An In atom (bonded to 6 O; 3.73 Å from the defect) at an O vacancy (charge +2; the missing O was bonded to 1 Ga and 2 Zn; nearest metals Zn at 2.0 Å, Zn at 2.0 Å, Ga at 2.6 Å, Ga at 2.9 Å and In at 3.7 Å) in InGaZnO4 in the amorphous phase was studied in r2SCAN (remark: not checked against measurements; a learned potential made the glass; includes a lasting rearrangement of the glass; without the cell's charged background, about 0.2 eV higher per unit of positive charge; with the core hole its sign may differ), where its initial-state chemical shift of the In 1s binding energy from its mean in the defect-free film equals 0.18 eV and its In 1s binding energy shift without final-state effects, relative to the same atom in the absence of the defect equals 0.09 eV.